Calculated properties

gaseous Si(NC4H8), name: (pyrrolidino)silicon
functional: binary-encounter-Bethe (BEB) theory on G0W0 levels//ωB97X-D3(BJ)
remark: this method missed its lab check
maximum total EI cross section: 17.2 Å²

niobium (Nb) in Im-3m, substitutional V on the Nb site at the 1/2⟨111⟩ screw dislocation, 1/2⟨111⟩ dislocation, line along ⟨111⟩, one defect every 8.5 Å along the dislocation
functional: GGA-PBEsol
remark: the same calculation in r2SCAN missed its lab check in other metals
binding energy to the dislocation (positive = attractive): 0.04 eV

CH3CH2SH on pristine InAs(110), molecular adsorption, coverage 0.64 nm⁻²
functional: r²SCAN+rVV10
shortest S(adsorbate)-In(surface) bond length: 2.75 Å
largest S-H bond length change upon adsorption: 0.010 Å

bare GaN(10-10), gain peak (mostly the rock of CH3 bonded to N; the 2nd highest in wavenumber of 4 such) in the infrared difference spectrum (after less before, reacting groups only, field normal to the surface, 20 cm-1 line width) of the step Hf(NMe2)4 → Hf(NMe2)3* + NMe2*, in-plane cell area of 1.0 nm²
functional: r²SCAN+rVV10
remark: the product may have lower forms
harmonic frequency ω: 1238 cm-1